DFT results

PBEsol run on ordered Ga0.5Al0.5N (Pmmn), at 4 GPa (remark: without LO-TO splitting) finished: highest optical phonon frequency at Γ = 689 cm-1
r²SCAN run on trigonal silver fulminate (AgCNO) (R-3) (remark: without LO-TO splitting) finished: highest optical phonon frequency at Γ = 2176 cm-1
PBEsol run on Ag2BGaSSe3 (P1), +2% biaxial strain in the (001) plane, other dimensions held (remark: without LO-TO splitting) finished: highest optical phonon frequency at Γ = 578 cm-1
HSE06 run on ordered Mg0.5Hg0.5Te (P-4m2) (remark: without LO-TO splitting) finished: highest optical phonon frequency at Γ = 251 cm-1